Compound & Space group & System & Theory & ΔH$_{f}$ [eV atom⁻¹] & experiment \\
\hline
LiMg14InSeS15 & P4mm & - & DFT-HSE06 & -1.49 & - \\
ZrOsIrAl & F$\bar{4}$3m, No. 216 & - & DFT-r2SCAN & -0.82 & - \\
YSnS2I & Pnma & - & r2SCAN+rVV10 & -1.40 & - \\
CuInTe2 & I-42d & - & DFT-HSE06 & -0.43 & formation enthalpy = -0.2775 eV/atom \\
Sr2Al2O5 & Pbam & - & DFT-r2SCAN & -3.19 & - \\
EuGe$_{39}$Se$_{32}$S$_{8}$ & P1, No. 1 & - & DFT-r2SCAN & -0.22 & - \\
Sb$_{2}$AsS$_{2}$ & C2/m, No. 12 & - & HSE06+D3 & -0.22 & - \\
Ba3Pd(PF6)8 & Amm2 & - & HSE06+D3 & -2.88 & - \\
NdGaO$_{3}$ & Pnma, No. 62 & without spin polarization & DFT-r2SCAN & -2.93 & - \\
Ba$_{3}$PtV$_{4}$(PO$_{4}$)$_{8}$ & P1, No. 1 & - & r2SCAN+U & -2.61 & - \\
TaSbO$_{5}$ & Cc, No. 9 & - & r2SCAN+rVV10 & -2.33 & - \\
Ni$_{21}$Cd$_{5}$In$_{9}$Sb$_{7}$ & P$\bar{6}$, No. 174 & - & DFT-r2SCAN & -0.18 & - \\
LiBaLaWO$_{6}$ & P31c, No. 159 & - & DFT-HSE06 & -2.76 & - \\
Gd$_{3}$Sc$_{2}$Al$_{3}$O$_{12}$ garnet & - & - & r2SCAN+rVV10 & -3.72 & - \\
Ni$_{4}$Cu$_{2}$Be$_{3}$Si$_{3}$ & P$\bar{3}$m1, No. 164 & - & DFT-r2SCAN & -0.35 & - \\
ZnAl6As4Se2S2 & I-4m2 & - & r2SCAN+rVV10 & -0.81 & - \\